## RuGe2 (space group C2/m)
DFT (r2SCAN) results
G-modulus: 103 GPa
Young's modulus: 253 GPa

## ZnGeBiAs (space group R3m)
r2SCAN+rVV10 results
volume: 27.0 Å3/atom

## Ta3Zn2N (space group P4132), (110) surface
DFT (r2SCAN) results
surface energy: 2.57 J/m^2

## titanium germanide Ti6Ge5 (space group Ibam)
DFT (r2SCAN) results
total magnetic moment per atom: 0.00 Bohr magnetons per atom